Simulation summary

formula & space group & system & method & remark & result \\
\hline
CuAl2-type RhZr2 & - & Fe incorporated on the Rh sublattice, 1 out of 8 & DFT (PBEsol) & - & density of states within about 0.4 eV of the Fermi level 1.254 states/eV per atom \\
InSc2N3 (110) & I4/mmm & 9.2 Å slab & DFT (PBE) & - & electron affinity 2.97 eV \\
B2 nickel monoaluminide & - & - & DFT (PBE) & - & density of states within about 0.2 eV of the Fermi level 0.427 states/eV per atom; mean Fermi velocity 7.209 10⁵ m/s \\
SnSi2Ge & Fmm2 & - & DFT (PBE) & - & formation energy 0.20 eV per atom \\
HfZrO4 & P-4m2 & neutral Zr vacancy, 24-atom cell & r2SCAN meta-GGA & - & net spin moment of the cell 4 μB; largest spin moment on one atom 0.675 μB \\
GeBi2Sb2Te7 & P-3m1 & neutral Te interstitial, 36 atoms/cell & rev-vdW-DF2 & - & largest shift of a host atom 1.124 Å \\
Sn4TeSe3 & Pm-3m & - & HSE03 & doubtful: it includes the strain energy of another functional's geometry & energy of mixing from SnTe and SnSe in the Fm-3m structure 13.85 meV/atom \\
Zn2HgTe3 (11-20) & P3m1 & 8.8 Å slab & DFT (PBEsol) & - & ionization energy 5.11 eV \\
MoNi6Si6 (10-11) & P6/mmm & 11.0 Å slab & DFT (PBE) & - & mean distance to the nearest neighbour 2.343 Å; distance between the film's outermost nuclei 9.619 Å; shortest distance between two atoms 2.266 Å \\
In3Ag2Au3Pd4 & Imm2 & - & vdW-DF-cx & doubtful: it includes the strain energy of another functional's geometry & formation energy -0.30 eV per atom \\
TiHfSe4 (110) & I4_1/amd & 6.2 Å slab & DFT (PBEsol) & - & ionization energy 6.01 eV \\
Zn4MgS4Se & Cm & neutral Se-on-S antisite defect (site 3 of 4), 30 atoms/cell & mBJ & - & calculated widest gap near the Fermi level 3.169 eV; calculated gap between filled and empty levels 3.169 eV \\